crystal	space group	method	volume per atom [Å^3/atom]
Cl2Mn2O	Fddd	r2SCAN+U	18.3
AuBaPtSb2	P21/m	r2SCAN+rVV10	24.9